Calculated properties

formula, space group, case, functional, remark, result, experiment
palladium hydride Pd3H4, "Fm-3m, #225", (100) surface plane, r2SCAN+rVV10, -, E_vac − E_F 5.4 eV, -
MgInIO6, "P4_2nm, #102", (110) surface plane, band alignment in G0W0 (on r2SCAN's bands), -, G₀W₀ ionisation potential (IP) 9.84 eV; G0W0 electron affinity of the most stable surface 6.23 eV, -
"Si: silicon with 1 C, 2 O and 2 H added, structure 74bbc9", -, -, our DFT code (PBEsol), -, energy relative to the initial configuration -7.05 eV, -
Cs2Mg2(SO4)3, "P2_13, #198", -, r2SCAN meta-GGA, -, magnetic moment per atom 0.0 Bohr magnetons per atom, -
thallium(III) chloride, "Cmcm, #63", -, r2SCAN+rVV10, -, magnetic moment per atom 0.0 Bohr magnetons per atom, -
hafnium nickel antimonide Hf5NiSb2, "I4/mcm, #140", -, r2SCAN meta-GGA, -, average volume per atom 20 Å^3/atom, -
VMn, P4/nmm, "(102) surface, no spin", GGA-PBE, -, E_vac − E_F 4.8 eV, -
"SnSe, doped with 10^20 cm⁻³ Ag, grown at 700 °C with anion share 1", -, -, our DFT code (r2SCAN), -, log₁₀ of the hole density in cm⁻³ 20.44; log10 of the compensating charge concentration in cm⁻³ 16.57; solute supersaturation Δμ -0.0394 eV, -
cesium magnesium hydride CsMgH3, "R-3m, #166", -, r2SCAN meta-GGA, -, crystal density 3.20 g/cc; energy above the lowest-energy combination of other phases -1 meV per atom; crystal binding energy relative to isolated atoms 2.21 eV atom⁻¹, -
Cd4SiS6, "Cc, #9", -, r2SCAN+rVV10, -, magnetic moment per atom 0.0 Bohr magnetons per atom, -
bis(dimethylamino)dimethylgermane at 120 °C, -, -, B3LYP-D3(BJ) energies with OrbMol vibrations in transition-state theory, -, log10 of the selectivity toward oxide 13.6, -
rock-salt silver bromide, -, -, r2SCAN meta-GGA, -, crystal density 6.44 g/cc; energy above the lowest-energy combination of other phases -54 meV per atom; crystal binding energy relative to isolated atoms 2.56 eV atom⁻¹, "density = 6.47 g/cm³ (single crystal, 293 K), cohesive energy = 496.8 kJ/mol (enthalpy of atomisation at 298 K)"
lanthanum zinc phosphide LaZn3P3, "Pnma, #62", -, r2SCAN+rVV10, -, ΔE_f -0.8 eV atom⁻¹, -
Sn–V_O pair (threefold O site) in polar-phase HfO2 for Δμ(O) = −4 eV, -, -, HSE06 hybrid DFT, -, thermal trap depth (1st electron) 3.28 eV; optical ionization energy of the first trapped electron 4.78 eV; E_b 0.171 eV, -
strontium nickel germanide SrNiGe, "Pnma, #62", "(001) surface plane, without spin polarization", r2SCAN meta-GGA, -, E_vac − E_F 2.6 eV, -
double perovskite cesium sodium scandium chloride, "Fm-3m, #225", -, r2SCAN+rVV10, -, crystal density 3.23 g/cc; energy above the lowest-energy combination of other phases -29 meV per atom; crystal binding energy relative to isolated atoms 3.94 eV atom⁻¹, -
sodium hexafluorogallate, "R3, #146", -, r2SCAN meta-GGA, -, average volume per atom 13 Å^3/atom, -
⅓ Br + ⅓ Cl + ⅓ NC on Si(111), -, -, GGA-PBEsol, counted from the hydrogen-terminated face, induced surface stress -0.208 N/m, -
KSrRu4P4, Cmmm, -, r2SCAN meta-GGA, -, ΔE_f -0.9 eV atom⁻¹, -
"Al2O3: α-Al2O3 with 1 C, 1 N and 1 H added, and 1 Al removed, in charge state −1, structure c297f9", -, -, r2SCAN meta-GGA, -, energy relative to the initial configuration -8.79 eV, -
Pd2CuAg5, I4mm, (114) surface, r2SCAN meta-GGA, "on the second side of (114), nearest to Pd", H2 dissociation barrier starting from the gas-phase molecule at the r2SCAN level 0.00 eV; r2SCAN H2* dissociation barrier 0.30 eV; transition-state (TS) energy for H2 splitting at the r2SCAN level 0.00 eV; dissociative chemisorption energy of H2 with fragments on neighbouring sites at the r²SCAN level -0.32 eV, -
yttrium zirconium antimonide YZrSb, "I4/mmm, #139", (001) surface plane, r2SCAN+rVV10, -, E_vac − E_F 2.5 eV, -
phoenicochroite (basic lead chromate), -, "(110) surface plane, without spin polarization", r2SCAN+rVV10, -, surface formation energy 0.5 J m-2, -
lanthanum platinum hydride LaPtH, "Cmcm, #63", (111) surface plane, r2SCAN+rVV10, -, surface formation energy 1.0 J m-2, -
dilute solid solution of hafnium in rhodium held at 770 °C and −1.4 GPa, -, -, PBEsol energies in the five-frequency model, positive pressure is hydrostatic tension, activation energy for solute diffusion 3.96 eV, -
20 nm P-doped Si (4×10²⁰ cm⁻³) on In-doped Si (1×10¹⁸ cm⁻³) after annealing at 1200 °C for 0.01 s, -, -, VASP (LDA), -, dopant drive-in 9.15 nm; sheet resistance (R_sh) 227 Ω/sq; doping profile steepness at the junction 1.17 nm/decade; electrically active impurity concentration at the surface 33.3 10¹⁹ cm⁻³, -
surface of NC–Si–NH–Si(O)(O)–F dimers strained by −1%, -, -, GGA-PBE, -, strain and steric energy penalty 0.91 eV per dimer; ionization energy (IE) 6.52 eV, -
Ce-Os compound CeOs2, "Fd-3m, #227", (111) surface plane, GGA-PBE, -, E_vac − E_F 2.7 eV, -
La-Pt compound LaPt, "Cmcm, #63", -, r2SCAN meta-GGA, -, average volume per atom 25 Å^3/atom, -
Ca-Rh compound CaRh, "Pm-3m, #221", (111) surface plane, r2SCAN+rVV10, -, surface formation energy 1.1 J m-2, -
NiRhSn4, P4/mmm, -, r2SCAN meta-GGA, -, crystal density 8.55 g/cc; energy above the lowest-energy combination of other phases -2 meV per atom; crystal binding energy relative to isolated atoms 4.13 eV atom⁻¹; total DOS at the Fermi energy 0.38 per eV per atom, -
Rh-Ti-Sn compound Rh2TiSn, "I4/mmm, #139", -, r2SCAN meta-GGA, -, average volume per atom 16 Å^3/atom, -